Calculated properties

orthorhombic AuCdGa2 (space group Cmcm); r2SCAN; volumetric mass density 9.824 g cm⁻³; average nearest-neighbor distance 2.676 angstrom; length of lattice vector a 4.068 angstrom; lattice constant b 9.450 angstrom; lattice parameter c 7.894 angstrom; average distance from the Cd site to its 13 nearest neighbors 3.113 angstrom
tetragonal Nd2FeCoO6 (space group P4/mmm), P = 5 GPa; PET-OMat-S (machine-learned potential); volume per atom 11 Å³ per atom
tetragonal ZrHf2Al4 (space group I4/mmm); PBEsol; ΔHf -0.4 eV atom⁻¹
tetragonal LiBaAgHfS4 (space group P-42c); MS1; ΔHf -1.5 eV atom⁻¹
O1-NiO2 (space group P-3m1), -3% uniaxial strain along [0001]; mTASK; hole effective mass (harmonic mean over directions) 3.056 mₑ
MoVTe4 (space group P-3m1), -2% biaxial strain in the (0001) plane; r2SCAN+rVV10; total magnetic moment per atom 0.2 Bohr magnetons per atom
Sc5Co4Sb (space group P4/mmm), spins ferromagnetic; r2SCAN (remark: doubtful); ΔHf -0.4 eV atom⁻¹
monoclinic C2H6N4Se2 (space group P21/c); rVV10; min. optical phonon freq. at Γ (imag. as negative) 52.80 cm^-1